Calculated properties

* HfZrO4 in Pc, Sc on Hf's site next to interstitial H, polar orthorhombic phase, Hf and Zr in alternate (001) planes, charge +1, spin 1/2, about C1 symmetry, nucleus: Sc with 7 O at 2.05 to 2.32 Å and 1 H at 2.28 Å, part of the defect, 2.15 Å from the atom with the most spin: PBEsol on HSE06 geometries (remark: transition-metal guests' couplings missed their lab check) scandium-45 isotropic hyperfine constant -10.8 MHz, ⁴⁵Sc dipolar hyperfine coupling constant T (A_∥ = a_iso + 2T) -0.32 MHz
* gas-phase protolysis Pt(CH3)3Cp + HBr → Pt(CH3)2CpBr + CH4: r2SCAN-D4//ωB97X-D3(BJ) (remark: the same calculation in ωB97M-V missed its lab check on activation energies) TS enthalpy at 298 K relative to separated reactants (singlet pathway, step 2 of 2) 89.3 kJ/mol
* Ba-doped polar orthorhombic ZrO2 (Pca2₁) with Ba on 6.25% of cation sites and charge-compensating vacancies on 3.12% of O sites, epitaxially strained to the (111) plane of the polar phase at +2% biaxial strain, in its own lowest-energy orientation, single Zr30Ba2O62 SQS: HSE06 on r2SCAN+rVV10 geometries (remark: not checked against measurements; the polar phase is strongly distorted; the best-oriented polar phase is strongly distorted) highest occupied energy level vs. that of the ferroelectric Pca2_1 film, aligned on the anions 0.00 eV, CBM relative to the polar Pca21 film's CBM, anion-aligned 0.00 eV
* bare Pd(111), surface Pd atom (bonded to 2 H and 9 Pd, and to Si of the adsorbate; 0.2 Å above the adsorbate-free surface's top heavy atom) beside reacted SiH4 (split into SiH (on Pd) and 3 × H (on Pd)), coverage 0.95 per nm²: r2SCAN+rVV10 (remark: other products may be lower) d_Pd-H 1.86 Å, min. Pd-Pd bond distance 2.78 Å, maximum bond distance r_max(Pd–Pd) 2.88 Å, Pd–Si(ads) bond length 2.28 Å